{"compound": "amorphous HfO₂ with 6.7 × 10¹⁴ F atoms/cm²", "system": "reaction Ru(tmm)(CO)3 → Ru(tmm)(CO)2* + CO (Ru(tmm)(CO)3 = tricarbonyl(trimethylenemethane)ruthenium) at a full inhibitor layer of aniline (bound by aniline → aniline*; 3.3 per nm²), lateral cell area 1.19 nm², under 10 Pa of gas", "method": "transition-state theory on rev-vdW-DF2//r²SCAN+rVV10", "remark": "not checked against measurements; from a constrained structure, not a true saddle; one patch of a glass that a learned potential made; the slab has a lower form; with estimated vibrations", "Arrhenius parameter Ea for the rate constant from the adsorbed state at 250 °C [eV]": 2.63, "log10 k_fwd (k_fwd in s⁻¹, adsorbed reactant) at 250 °C": -12.7, "log10 of the reverse rate constant in s⁻¹ at 250 °C": 7.2, "log10 γ (γ = reaction probability per collision) at 250 °C": -26.3}
{"compound": "TiN(100) (clean surface)", "system": "Mo(CO)6 adsorbed on a full inhibitor layer of butyltrihydroxysilane (bound by Si(nBu)(OH)3 → SiC4H11O3* + ½ H2; 5.6 per nm²), surface cell area 1.78 nm²", "method": "r²SCAN+rVV10", "shortest distance from the molecule's O to an inhibitor's H [Å]": 2.55, "precursor Mo height above the top non-hydrogen atom of the undisturbed layer [Å]": 4.0, "total Bader charge of the adsorbed molecule [e]": -0.02}
{"compound": "methylated amorphous SiO₂ as a model for SiOCH, with 2.8 Si–CH₃ nm⁻² and 1.4 OH nm⁻²", "system": "reaction O-H* + Ru(EtCp)(NC4H4) → O-Ru(NC4H4)* + EtCpH (Ru(EtCp)(NC4H4) = (ethylcyclopentadienyl)(pyrrolyl)ruthenium), lateral cell area 1.45 nm², under 10 Pa of gas", "method": "transition-state theory on rev-vdW-DF2//r²SCAN+rVV10", "remark": "this method missed its lab check on sticking probabilities; a lower path may exist; one patch of a glass that a learned potential made; the product can fall back, so it assumes a further step that takes 1 s; the slab may have a lower form", "base-10 logarithm of the per-site net rate in s⁻¹ at 150 °C, assuming no competing reactions": -21.0, "base-10 logarithm of the per-site net rate in s⁻¹ at 250 °C, assuming no competing reactions": -16.6, "base-10 logarithm of the per-site net rate in s⁻¹ at 350 °C, assuming no competing reactions": -13.4, "base-10 logarithm of the per-site net rate in s⁻¹ at 450 °C, assuming no competing reactions": -11.4}
{"compound": "clean (0001) surface of ruthenium", "system": "reaction C6H18NSi2* → CH2* + C5H16NSi2* at a full inhibitor layer of hexamethyldisilazane (bound by SiMe3(NHSiMe3) → Si2C6H18N* + ½ H2; 1.9 per nm²), surface cell area 1.57 nm²", "method": "r²SCAN+rVV10", "dTS(Si–C) of the bond cleaved in the reaction [Å]": 2.05, "lower bound on the imaginary frequency along the reaction coordinate at the transition state [cm-1]": 133, "ΔE_ZPE‡ [eV]": -0.04}
{"compound": "clean (110) surface of tungsten", "system": "reaction AlCl3 → AlCl2* + Cl* at a full inhibitor layer of aniline (bound by aniline → C6H6N* + ½ H2; 2.7 per nm²), less one molecule per cell,, lateral cell area 1.48 nm², under 10 Pa of gas", "method": "transition-state theory on optB88-vdW//r²SCAN+rVV10", "remark": "not checked against measurements; with estimated vibrations", "Arrhenius parameter Ea for the rate constant from the adsorbed state at 250 °C [eV]": 0.18, "log10 k_fwd (k_fwd in s⁻¹, adsorbed reactant) at 250 °C": 11.4, "log10 of the reverse rate constant in s⁻¹ at 250 °C": 12.1, "log10 of the site-normalised forward rate (s⁻¹) at 250 °C, reverse step neglected": 4.3}
{"compound": "clean (111) surface of copper", "system": "H2O adsorbed on a full inhibitor layer of 1,2,4-triazole (bound by triazole → C2H2N3* + ½ H2; 5.4 per nm²), surface cell area 1.48 nm²", "method": "r²SCAN+rVV10", "remark": "includes a rearrangement of the surface", "change in the cell's dipole moment on adsorption (positive if its positive end points outward) [e Å]": 0.04, "ΔΦ [eV]": -0.04, "ZPE correction to the adsorption energy [eV]": 0.11, "entropy change on adsorption (harmonic approximation, 250 °C, 1 bar) [J/(mol K)]": -154}